Relaxed structures from a DFT study of these cases:
- interstitial O in Pt2Al3 (P-3m1)
- interstitial O next to a vacancy of Al in Pt2Al3 (P-3m1)
- off-center O on Pt's site in Pt2Al3 (P-3m1)
- O at a vacancy of Pt near Pt on Al's site in Pt2Al3 (P-3m1)

They can include metastable forms and reference structures, such as a clean host or a free molecule. Learned potentials proposed many of the starting structures, and made any amorphous part.

A periodic cell (Al108OPt72), relaxed in r2SCAN:
181
Lattice="12.6334 7.2939 -5.194 0 -14.5878 -5.194 -12.6334 7.2939 -5.194" pbc="T T T"
Al -4.224 -2.438 -13.751
Al 2.187 1.197 -13.775
Al 0.025 4.942 -13.775
Al 0.004 -2.425 -13.749
Al 4.21 -2.429 -13.749
O -1.053 1.823 -12.985
Al -2.13 -1.295 -12.195
Al 2.098 -1.216 -12.221
Al 0.303 2.606 -12.227
Pt 2.103 -6.076 -11.253
Pt 6.314 -6.073 -11.254
Pt -0.002 -2.428 -11.251
Pt 4.209 -2.431 -11.253
Pt 2.115 1.214 -11.258
Pt -4.21 4.859 -11.251
Pt 0.003 4.871 -11.258
Pt 10.541 -6.071 -11.238
Pt -4.221 -2.454 -11.244
Pt 8.419 -2.43 -11.248
Pt 6.319 1.216 -11.248
Pt 4.213 4.864 -11.25
Pt 2.107 8.512 -11.248
Pt -0.001 12.153 -11.248
Pt -2.251 1.132 -11.12
Al -6.314 -3.652 -10.388
Al -2.106 -3.661 -10.373
Al 2.104 -3.647 -10.39
Al 6.31 -3.644 -10.39
Al -4.258 -0.027 -10.365
Al 4.218 -0.003 -10.386
Al 6.317 3.645 -10.379
Al -6.329 3.654 -10.373
Al 0 7.302 -10.386
Al 4.21 7.295 -10.379
Al -0.006 -0.006 -10.337
Al -2.114 3.645 -10.337
Al 2.122 3.657 -10.287
Pt -8.398 -4.865 -9.532
Pt -4.211 -4.871 -9.519
Pt 0.001 -4.866 -9.523
Pt 4.209 -4.863 -9.528
Pt 8.413 -4.861 -9.518
Pt -2.104 -1.25 -9.496
Pt -6.329 -1.223 -9.516
Pt 2.109 -1.217 -9.528
Pt 6.318 -1.216 -9.523
Pt -4.241 2.45 -9.496
Pt -0.013 2.424 -9.538
Pt 4.214 2.426 -9.522
Pt -2.105 6.081 -9.528
Pt 2.103 6.083 -9.522
Pt 6.316 6.078 -9.521
Pt 0 9.727 -9.523
Pt -2.109 13.364 -9.518
Al -4.211 -9.723 -8.553
Al 0.005 -9.715 -8.569
Al 4.212 -9.725 -8.562
Al -6.309 -6.087 -8.552
Al -2.105 -6.081 -8.555
Al 2.106 -6.076 -8.559
Al 6.304 -6.086 -8.557
Al -8.427 -2.434 -8.553
Al 4.214 -2.432 -8.556
Al 8.43 -2.431 -8.555
Al -10.531 1.226 -8.552
Al 2.106 1.207 -8.558
Al 6.322 1.211 -8.553
Al 10.529 1.213 -8.555
Al -8.424 4.864 -8.555
Al -0.007 4.867 -8.558
Al 4.218 4.867 -8.553
Al 8.422 4.861 -8.554
Al -6.315 8.509 -8.559
Al -2.105 8.512 -8.556
Al 2.105 8.517 -8.553
Al 6.315 8.51 -8.554
Al 10.225 -6.253 -8.549
Al -4.216 -2.441 -8.546
Al 0.004 -2.442 -8.549
Al -6.328 1.216 -8.546
Al -2.115 1.21 -8.531
Al -4.219 4.871 -8.549
Al -6.319 -8.509 -7.026
Al -2.109 -8.499 -7.033
Al 2.111 -8.499 -7.036
Al 6.321 -8.507 -7.029
Al -8.41 -4.855 -7.025
Al -4.211 -4.865 -7.023
Al 0 -4.86 -7.027
Al 4.204 -4.854 -7.03
Al 8.341 -4.844 -7.001
Al -10.515 -1.209 -7.025
Al -6.318 -1.216 -7.02
Al -2.11 -1.225 -7.013
Al 2.105 -1.217 -7.029
Al 6.318 -1.218 -7.027
Al 10.524 -1.222 -7.027
Al -8.424 2.432 -7.023
Al -4.222 2.432 -7.013
Al -0.002 2.43 -7.03
Al 4.213 2.431 -7.028
Al 8.423 2.424 -7.029
Al -6.315 6.077 -7.027
Al -2.107 6.079 -7.029
Al 2.106 6.08 -7.028
Al 6.309 6.074 -7.029
Al -4.207 9.715 -7.03
Al -0.002 9.728 -7.027
Al 4.205 9.729 -7.029
Pt -0.001 -9.69 -6.086
Pt 4.224 -9.718 -6.066
Pt -2.106 -6.074 -6.059
Pt 2.106 -6.069 -6.063
Pt 6.292 -6.076 -6.05
Pt -4.216 -2.434 -6.051
Pt 0.001 -2.431 -6.054
Pt 4.209 -2.428 -6.06
Pt -6.322 1.213 -6.051
Pt 2.105 1.215 -6.063
Pt 6.317 1.212 -6.059
Pt 10.528 1.214 -6.059
Pt -8.419 4.86 -6.059
Pt -4.211 4.863 -6.054
Pt -0.001 4.862 -6.063
Pt 4.212 4.863 -6.061
Pt 8.425 4.857 -6.06
Pt -6.309 8.505 -6.063
Pt -2.103 8.506 -6.06
Pt -2.107 1.215 -6.049
Al 8.405 7.284 -5.295
Al -2.1 -10.935 -5.245
Al 2.152 -10.914 -5.217
Al -4.209 -7.293 -5.192
Al 0 -7.28 -5.209
Al 4.208 -7.289 -5.194
Al -2.106 -3.645 -5.189
Al 2.105 -3.646 -5.194
Al -4.213 -0.001 -5.189
Al 0 0 -5.194
Al 4.21 0.002 -5.199
Al 8.421 -0.002 -5.196
Al -10.526 3.648 -5.192
Al -6.316 3.645 -5.189
Al -2.106 3.647 -5.194
Al 2.107 3.648 -5.199
Al 6.318 3.646 -5.203
Al 10.527 3.639 -5.196
Al -8.41 7.287 -5.209
Al -4.21 7.293 -5.194
Al 0.001 7.292 -5.199
Al 4.211 7.296 -5.203
Pt 0.145 -12.072 -4.462
Pt -2.103 -8.513 -4.331
Pt 2.116 -8.487 -4.338
Pt -4.208 -4.865 -4.329
Pt -0.002 -4.859 -4.328
Pt 4.203 -4.858 -4.325
Pt -2.105 -1.215 -4.325
Pt 2.105 -1.216 -4.334
Pt 6.314 -1.213 -4.329
Pt -8.423 2.435 -4.329
Pt -4.21 2.432 -4.325
Pt 0.002 2.432 -4.339
Pt 4.216 2.434 -4.337
Pt 8.421 2.429 -4.334
Pt -10.529 6.082 -4.331
Pt -6.315 6.075 -4.328
Pt -2.106 6.078 -4.334
Pt 2.111 6.081 -4.337
Pt 6.315 6.077 -4.332
Al 0.002 -2.432 -3.359
Al -2.104 1.217 -3.358
Al 2.116 1.215 -3.375
Al 0.009 2.437 -1.857
Al -0.001 -4.865 -1.832
Al -2.098 -1.22 -1.83
Al 2.113 -1.224 -1.839
Al -4.212 2.44 -1.83
Al 4.223 2.431 -1.842
Pt 2.135 1.197 -0.892
Al 0.008 0.002 -0.051

A periodic cell (Al108OPt72), relaxed in r2SCAN:
181
Lattice="12.6334 7.2939 -5.194 0 -14.5878 -5.194 -12.6334 7.2939 -5.194" pbc="T T T"
Pt 2.119 -1.224 -14.692
Al 4.259 -2.455 -13.758
Al -4.224 -2.438 -13.753
Al -2.176 1.198 -13.771
Al 0.008 4.88 -13.77
Al -0.011 -2.424 -13.747
Al 1.987 1.147 -13.736
O 0.695 0.885 -12.381
Al -0.244 2.492 -12.299
Al 2.191 -1.384 -12.21
Al -2.145 -1.229 -12.221
Pt -2.107 -6.075 -11.254
Pt -4.231 -2.443 -11.258
Pt 0.009 -2.424 -11.251
Pt 0.005 4.832 -11.272
Pt 2.105 8.504 -11.251
Pt -6.323 -6.08 -11.247
Pt 4.254 -2.473 -11.249
Pt -2.195 1.23 -11.233
Pt -4.213 4.863 -11.248
Pt -2.101 8.504 -11.249
Pt 0.002 12.158 -11.245
Pt 2.38 1.242 -11.073
Al 0.034 0.063 -10.716
Al -8.427 -7.295 -10.377
Al 4.209 -7.295 -10.385
Al -6.341 -3.659 -10.377
Al 6.329 -3.66 -10.373
Al -10.547 -3.646 -10.368
Al -2.104 -3.64 -10.394
Al -4.238 -0.013 -10.371
Al 8.437 0.002 -10.376
Al -6.321 3.646 -10.372
Al 6.327 3.65 -10.361
Al 2.116 3.659 -10.37
Al -4.206 7.29 -10.382
Al 0.002 7.28 -10.392
Al 4.213 7.29 -10.384
Al -2.106 10.936 -10.386
Al 2.105 10.934 -10.387
Al 2.109 -3.656 -10.343
Al 4.293 -0.046 -10.343
Al -2.119 3.645 -10.333
Pt -8.459 -4.876 -9.508
Pt -4.214 -4.856 -9.527
Pt -0.001 -4.859 -9.527
Pt 4.21 -4.87 -9.517
Pt 8.407 -4.867 -9.534
Pt -6.326 -1.225 -9.522
Pt -2.099 -1.208 -9.54
Pt 2.094 -1.219 -9.537
Pt 6.342 -1.228 -9.512
Pt -4.235 2.433 -9.51
Pt -0.006 2.422 -9.534
Pt 4.258 2.447 -9.48
Pt -6.319 6.08 -9.519
Pt -2.101 6.072 -9.525
Pt 2.107 6.075 -9.525
Pt -4.211 9.72 -9.522
Pt 0 9.723 -9.525
Al -4.209 -9.724 -8.559
Al -0.003 -9.715 -8.57
Al 4.205 -9.731 -8.551
Al -6.315 -6.079 -8.554
Al -2.105 -6.072 -8.56
Al 2.102 -6.083 -8.554
Al 6.31 -6.091 -8.554
Al -8.43 -2.433 -8.552
Al -4.198 -2.423 -8.565
Al 0 -2.408 -8.565
Al 4.204 -2.43 -8.554
Al 8.439 -2.438 -8.55
Al -10.531 1.214 -8.553
Al -6.327 1.214 -8.551
Al -2.088 1.203 -8.565
Al 10.536 1.216 -8.551
Al -8.424 4.862 -8.552
Al -4.221 4.86 -8.551
Al 0.007 4.862 -8.562
Al 8.429 4.864 -8.555
Al -2.101 8.509 -8.555
Al 2.101 8.508 -8.556
Al 6.318 8.508 -8.556
Al 2.069 1.198 -8.526
Al 6.339 1.226 -8.542
Al 4.231 4.852 -8.547
Al -6.322 8.51 -8.549
Al -6.303 -8.501 -7.027
Al -2.109 -8.495 -7.036
Al 2.1 -8.507 -7.032
Al 6.305 -8.515 -7.025
Al -4.201 -4.851 -7.032
Al 0.002 -4.852 -7.031
Al 4.209 -4.863 -7.024
Al 8.388 -4.853 -7.029
Al -8.369 -4.848 -7.031
Al -10.526 -1.22 -7.026
Al -6.31 -1.221 -7.027
Al -2.101 -1.212 -7.038
Al 2.111 -1.223 -7.031
Al 6.32 -1.218 -7.021
Al 10.535 -1.222 -7.026
Al -8.426 2.429 -7.025
Al -4.212 2.43 -7.026
Al -0.003 2.433 -7.029
Al 4.224 2.43 -7.011
Al 8.431 2.429 -7.022
Al -6.322 6.077 -7.024
Al -2.105 6.078 -7.03
Al 2.11 6.075 -7.03
Al 6.316 6.074 -7.026
Al -4.213 9.721 -7.027
Al 0.002 9.732 -7.027
Al 4.209 9.705 -7.03
Pt 2.09 -13.377 -6.052
Pt -4.214 -9.718 -6.063
Pt -0.008 -9.692 -6.088
Pt 4.198 -9.729 -6.055
Pt -6.28 -6.073 -6.054
Pt -2.104 -6.07 -6.061
Pt 2.105 -6.074 -6.057
Pt 6.301 -6.081 -6.057
Pt -8.411 -2.425 -6.055
Pt -4.204 -2.428 -6.065
Pt 0.002 -2.427 -6.061
Pt 4.214 -2.432 -6.056
Pt -6.318 1.21 -6.056
Pt -2.106 1.217 -6.063
Pt 2.106 1.213 -6.05
Pt -8.428 4.863 -6.054
Pt -4.212 4.867 -6.059
Pt 0.001 4.865 -6.063
Pt 8.424 4.859 -6.056
Pt 2.105 8.507 -6.06
Pt 6.309 8.501 -6.06
Pt 6.325 1.209 -6.045
Pt 4.211 4.865 -6.05
Al -2.133 -10.924 -5.223
Al 0 -7.284 -5.208
Al 4.206 -7.295 -5.192
Al -2.099 -3.641 -5.195
Al 2.104 -3.644 -5.192
Al -4.207 0.002 -5.198
Al 0.001 0.001 -5.193
Al 4.212 -0.001 -5.195
Al -6.317 3.645 -5.212
Al -2.107 3.65 -5.199
Al 2.106 3.647 -5.196
Al 6.316 3.642 -5.194
Al -4.211 7.299 -5.196
Al -0.001 7.297 -5.198
Al 8.414 7.288 -5.211
Pt -0.057 -12.097 -4.415
Pt -2.101 -8.505 -4.331
Pt 2.102 -8.508 -4.332
Pt -4.192 -4.858 -4.325
Pt 0.002 -4.859 -4.328
Pt 4.204 -4.861 -4.327
Pt -6.306 -1.21 -4.329
Pt -2.101 -1.214 -4.334
Pt 2.105 -1.216 -4.327
Pt -8.421 2.424 -4.334
Pt -4.215 2.435 -4.334
Pt -0.002 2.433 -4.339
Pt 4.209 2.429 -4.322
Pt -6.313 6.079 -4.332
Pt -2.11 6.083 -4.338
Pt 2.106 6.079 -4.335
Pt 6.313 6.073 -4.328
Pt 10.524 6.078 -4.33
Al 0.001 -2.43 -3.358
Al -2.113 1.216 -3.372
Al 2.103 1.215 -3.357
Al -0.008 2.442 -1.855
Al 0.003 -4.864 -1.83
Al -2.108 -1.215 -1.836
Al 2.105 -1.215 -1.826
Al -4.223 2.433 -1.84
Al 4.201 2.429 -1.821
Pt -2.124 1.215 -0.882
Al -0.017 0.003 -0.031

A periodic cell (Al108OPt72), relaxed in r2SCAN:
181
Lattice="12.6334 7.2939 -5.194 0 -14.5878 -5.194 -12.6334 7.2939 -5.194" pbc="T T T"
Pt -2.095 -1.216 -14.708
Pt -0.003 2.427 -14.714
Al 2.104 1.214 -13.751
Al -0.003 4.859 -13.752
Al -4.215 -2.421 -13.745
Al 0.006 -2.446 -13.743
Al 4.207 -2.436 -13.749
Al -2.102 1.217 -13.745
Al -2.105 -1.22 -12.214
Al 2.109 -1.224 -12.219
Al -0.005 2.435 -12.219
Pt -4.217 -2.429 -11.251
Pt 0.006 -2.437 -11.25
Pt 8.419 -2.443 -11.251
Pt -2.102 1.216 -11.251
Pt 2.108 1.217 -11.251
Pt -0.008 4.863 -11.255
Pt 2.099 8.513 -11.254
Pt -10.525 -6.075 -11.247
Pt -6.317 -6.078 -11.25
Pt -2.111 -6.074 -11.25
Pt 10.533 -6.079 -11.249
Pt 4.207 -2.442 -11.249
Pt -6.318 1.213 -11.247
Pt -4.219 4.865 -11.246
Pt -2.092 8.499 -11.248
Pt 0 12.164 -11.247
Al -0.02 -7.288 -10.381
Al 2.106 -3.676 -10.406
Al 6.315 -3.665 -10.402
Al -6.321 -3.645 -10.393
Al -2.107 -3.644 -10.403
Al -4.212 0.002 -10.387
Al -0.003 -0.005 -10.372
Al 4.207 -0.016 -10.396
Al -2.111 3.647 -10.386
Al 2.093 3.644 -10.413
Al -0.007 7.294 -10.389
Al 4.198 7.292 -10.381
Al -2.098 10.938 -10.378
Al 8.439 -7.29 -10.35
Al 4.2 -7.321 -10.2
Pt 2.069 -8.478 -9.511
Pt -8.424 -4.861 -9.531
Pt -4.209 -4.861 -9.525
Pt -0.003 -4.862 -9.524
Pt 4.21 -4.863 -9.517
Pt 8.427 -4.863 -9.518
Pt -6.321 -1.215 -9.526
Pt -2.11 -1.219 -9.525
Pt 2.103 -1.215 -9.525
Pt 6.314 -1.245 -9.533
Pt -8.418 2.44 -9.517
Pt -4.22 2.433 -9.518
Pt 0.003 2.428 -9.524
Pt 4.225 2.417 -9.521
Pt -2.114 6.084 -9.523
Pt 2.089 6.094 -9.544
Pt -0.003 9.72 -9.52
Pt 2.104 13.371 -9.52
Pt 6.262 6.047 -9.448
Al -4.216 -9.734 -8.554
Al 4.178 -9.737 -8.632
Al -6.317 -6.08 -8.564
Al -2.109 -6.086 -8.558
Al -8.425 -2.431 -8.575
Al -4.217 -2.429 -8.56
Al 0.005 -2.428 -8.557
Al 8.422 -2.434 -8.551
Al 6.314 1.106 -8.586
Al -10.525 1.222 -8.555
Al -2.11 1.218 -8.556
Al 10.545 1.206 -8.561
Al 4.065 4.823 -8.58
Al -8.429 4.871 -8.556
Al -4.212 4.866 -8.555
Al -0.03 4.857 -8.559
Al -6.327 8.515 -8.557
Al -2.114 8.514 -8.551
Al 2.111 8.497 -8.558
Al 6.305 8.526 -8.553
Al 0.003 -9.726 -8.55
Al 2.086 -6.052 -8.544
Al 6.333 -6.057 -8.543
Al 4.2 -2.433 -8.548
Al -6.321 1.21 -8.55
Al 2.114 1.213 -8.55
Pt 6.309 3.637 -7.833
Al -6.321 -8.527 -7.032
Al -2.111 -8.515 -7.025
Al 2.111 -8.508 -7.023
Al 6.3 -8.517 -7.039
Al -8.433 -4.87 -7.04
Al -4.203 -4.873 -7.037
Al -0.004 -4.852 -7.023
Al 4.208 -4.863 -7.02
Al 8.427 -4.862 -7.017
Al -10.539 -1.208 -7.037
Al -6.326 -1.21 -7.027
Al -2.099 -1.206 -7.033
Al 2.106 -1.194 -7.022
Al 6.314 -1.214 -7.023
Al 10.521 -1.223 -7.028
Al -8.431 2.431 -7.024
Al -4.213 2.424 -7.022
Al -0.007 2.436 -7.021
Al 8.513 2.376 -7.011
Al 4.084 2.593 -6.979
O 3.243 4.464 -6.954
Al 2.041 5.995 -7.031
Al -6.318 6.086 -7.028
Al -2.109 6.077 -7.022
Al 6.448 6.166 -6.977
Al -4.221 9.728 -7.029
Al 0.024 9.704 -7.021
Al 4.2 9.716 -7.027
Pt -0.004 -9.722 -6.051
Pt 4.209 -9.723 -6.086
Pt -6.319 -6.088 -6.064
Pt -2.11 -6.073 -6.062
Pt -8.425 -2.434 -6.07
Pt -4.218 -2.425 -6.053
Pt -0.001 -2.422 -6.062
Pt -2.114 1.211 -6.061
Pt 6.321 1.252 -6.088
Pt 8.43 4.844 -6.069
Pt -8.419 4.861 -6.063
Pt -4.223 4.856 -6.062
Pt 2.143 8.445 -6.077
Pt 6.29 8.502 -6.055
Pt 2.102 -6.068 -6.047
Pt 4.214 -2.427 -6.05
Pt -6.324 1.189 -6.042
Pt 2.109 1.262 -6.049
Pt -0.011 4.86 -6.039
Al -6.313 -3.655 -5.354
Al 2.267 3.79 -5.34
Al -2.104 -10.941 -5.202
Al 2.104 -10.938 -5.196
Al -4.209 -7.305 -5.201
Al 0 -7.291 -5.188
Al 4.208 -7.291 -5.199
Al -2.094 -3.643 -5.199
Al 2.105 -3.637 -5.197
Al 6.315 -3.646 -5.207
Al -4.226 -0.009 -5.175
Al 0.014 0.024 -5.203
Al 4.212 0.009 -5.211
Al 8.409 0.014 -5.196
Al -10.53 3.648 -5.197
Al -6.318 3.645 -5.183
Al -2.11 3.642 -5.19
Al -8.424 7.291 -5.192
Al -4.215 7.291 -5.197
Al 6.226 3.699 -5.116
Pt 6.308 6.087 -4.359
Pt -2.107 -8.508 -4.334
Pt 2.105 -8.508 -4.334
Pt -4.206 -4.864 -4.336
Pt 0.001 -4.859 -4.33
Pt -2.083 -1.197 -4.339
Pt 2.103 -1.204 -4.335
Pt 6.315 -1.202 -4.333
Pt -8.423 2.431 -4.336
Pt -4.215 2.424 -4.331
Pt 4.2 2.419 -4.344
Pt 0.018 2.452 -4.332
Pt 8.401 2.453 -4.337
Pt -6.32 6.077 -4.33
Pt -2.122 6.074 -4.325
Al -4.095 -2.407 -3.39
Al 0.007 -2.424 -3.36
Al -2.083 1.237 -3.364
Al 2.099 1.225 -3.359
Al 0.004 -4.853 -1.833
Al -2.097 -1.204 -1.827
Al 2.11 -1.208 -1.833
Al -4.219 2.416 -1.828
Al 0.009 2.44 -1.834
Al 4.213 2.443 -1.839
Al 0.007 0.004 -0.013

A periodic cell (Al107OPt72), relaxed in r2SCAN:
180
Lattice="12.6334 7.2939 -5.194 0 -14.5878 -5.194 -12.6334 7.2939 -5.194" pbc="T T T"
Al -4.189 -2.415 -13.759
Al -0.004 -2.366 -13.788
Al 4.176 -2.411 -13.762
Al 2.047 1.187 -13.788
Al -0.003 4.836 -13.759
Al -2.043 1.179 -13.705
Al -2.101 -1.22 -12.226
Al 2.097 -1.21 -12.234
Al 0.007 2.43 -12.226
Pt -8.428 -2.44 -11.251
Pt -4.213 -2.43 -11.256
Pt -0.002 -2.429 -11.262
Pt 4.207 -2.429 -11.255
Pt 2.103 1.216 -11.262
Pt -0.002 4.864 -11.256
Pt -2.101 8.519 -11.251
Pt -10.462 -6.076 -11.248
Pt -2.107 -6.079 -11.25
Pt 2.105 -6.074 -11.25
Pt 6.292 -6.074 -11.249
Pt 8.406 -2.412 -11.249
Pt -6.331 1.21 -11.234
Pt -2.109 1.218 -11.236
Pt 6.313 1.214 -11.25
Pt -4.213 4.878 -11.234
Pt 4.211 4.864 -11.25
Pt 0.031 12.099 -11.248
Pt 10.305 -5.949 -10.973
Al -8.416 -7.304 -10.376
Al 4.202 -7.294 -10.383
Al -6.317 -3.649 -10.387
Al -2.105 -3.648 -10.388
Al 2.098 -3.642 -10.392
Al -4.216 0 -10.39
Al -0.001 0.001 -10.382
Al 4.204 0.004 -10.392
Al 8.418 0.008 -10.383
Al 2.107 3.648 -10.388
Al -6.323 3.651 -10.381
Al -2.108 3.652 -10.39
Al 0.002 7.295 -10.387
Al 2.118 10.94 -10.376
Al 8.371 -7.312 -10.349
Al 6.305 -3.64 -10.347
Al 10.518 -3.594 -10.349
Pt 6.304 -8.505 -9.512
Pt -8.4 -4.86 -9.513
Pt -4.209 -4.865 -9.526
Pt -0.002 -4.867 -9.527
Pt 4.191 -4.859 -9.517
Pt 8.355 -4.824 -9.46
Pt -10.531 -1.237 -9.521
Pt -6.32 -1.217 -9.521
Pt -2.107 -1.221 -9.532
Pt 2.102 -1.214 -9.53
Pt 6.304 -1.2 -9.517
Pt 10.518 -1.207 -9.512
Pt -4.22 2.436 -9.52
Pt 0.004 2.435 -9.532
Pt 4.214 2.435 -9.527
Pt -2.106 6.082 -9.521
Pt 2.109 6.078 -9.526
Pt -4.194 9.738 -9.521
Pt 0.009 9.705 -9.513
Al -4.21 -9.719 -8.551
Al 4.209 -9.732 -8.552
Al -6.316 -6.078 -8.553
Al -2.106 -6.087 -8.556
Al 2.1 -6.091 -8.552
Al -8.42 -2.444 -8.552
Al -4.216 -2.437 -8.561
Al 0.001 -2.437 -8.564
Al 4.206 -2.428 -8.553
Al -10.528 1.201 -8.557
Al -2.108 1.217 -8.573
Al 2.111 1.218 -8.564
Al 6.325 1.227 -8.552
Al 10.533 1.221 -8.552
Al -8.438 4.872 -8.551
Al 0.003 4.87 -8.561
Al 4.218 4.867 -8.556
Al -6.304 8.517 -8.557
Al -2.093 8.514 -8.552
Al 2.105 8.509 -8.553
Al 6.312 8.506 -8.551
Al -0.007 -9.778 -8.545
Al 6.299 -6.056 -8.536
Al 8.394 -2.427 -8.536
Al -6.32 1.215 -8.548
Al -4.213 4.866 -8.548
Al 8.464 4.895 -8.545
Al -6.328 -8.512 -7.028
Al -2.102 -8.52 -7.03
Al 2.092 -8.528 -7.03
Al 6.312 -8.512 -7.022
Al -8.437 -4.872 -7.033
Al -4.213 -4.871 -7.029
Al 0.001 -4.873 -7.031
Al 4.201 -4.866 -7.02
Al 8.41 -4.855 -7.004
Al -10.529 -1.22 -7.028
Al -6.318 -1.222 -7.026
Al -2.108 -1.229 -7.041
Al 2.108 -1.217 -7.031
Al 6.314 -1.205 -7.02
Al 10.527 -1.211 -7.022
Al -8.424 2.432 -7.027
Al -4.209 2.43 -7.023
Al 0.01 2.44 -7.041
Al 4.22 2.436 -7.031
Al 8.432 2.452 -7.03
Al -6.318 6.079 -7.027
Al -2.101 6.082 -7.026
Al 2.111 6.084 -7.029
Al 6.328 6.081 -7.03
Al -4.208 9.729 -7.028
Al 0 9.743 -7.033
Al 4.208 9.737 -7.028
Pt -0.007 -9.731 -6.074
Pt -2.103 -6.092 -6.062
Pt 2.101 -6.093 -6.057
Pt -4.218 -2.444 -6.069
Pt 0.005 -2.441 -6.068
Pt 4.209 -2.43 -6.055
Pt -10.522 1.211 -6.062
Pt -6.308 1.218 -6.051
Pt -2.094 1.209 -6.094
Pt 2.117 1.216 -6.068
Pt 6.327 1.227 -6.057
Pt -8.406 4.853 -6.069
Pt -4.209 4.854 -6.051
Pt 0.007 4.875 -6.069
Pt 4.225 4.867 -6.062
Pt 8.424 4.871 -6.074
Pt -6.31 8.507 -6.062
Al 2.097 -10.965 -5.197
Al -0.002 -7.324 -5.204
Al 4.201 -7.305 -5.192
Al -2.101 -3.67 -5.209
Al 2.107 -3.654 -5.201
Al -6.314 -3.647 -5.196
Al -8.418 0.002 -5.195
Al -4.206 -0.013 -5.204
Al 0.014 -0.008 -5.24
Al 4.218 0.003 -5.201
Al 8.427 0.015 -5.192
Al -6.312 3.644 -5.188
Al -2.092 3.649 -5.204
Al 2.128 3.654 -5.209
Al 6.342 3.663 -5.204
Al 10.545 3.666 -5.197
Al -4.211 7.289 -5.195
Al 0.001 7.291 -5.196
Pt -2.114 -1.259 -4.367
Pt 0.033 2.461 -4.367
Pt 0.001 -12.145 -4.342
Pt -4.205 -4.858 -4.332
Pt 0.006 -4.88 -4.338
Pt 4.205 -4.866 -4.327
Pt -6.31 -1.215 -4.333
Pt 2.105 -1.215 -4.33
Pt 6.317 -1.209 -4.327
Pt -8.42 2.433 -4.329
Pt -4.185 2.416 -4.306
Pt 4.229 2.435 -4.338
Pt -10.53 6.08 -4.338
Pt -6.317 6.075 -4.329
Pt -2.103 6.072 -4.333
Pt 2.104 6.071 -4.332
Pt 10.518 6.072 -4.342
Al -2.08 1.201 -3.507
Al 0.025 -2.466 -3.373
Al 2.148 1.211 -3.373
O -1.051 0.607 -2.114
Al 0.009 -4.858 -1.831
Al 2.046 -1.181 -1.803
Al -1.832 -1.117 -1.825
Al 0.051 2.145 -1.825
Al 4.212 2.421 -1.831
Al -4.261 2.46 -1.812
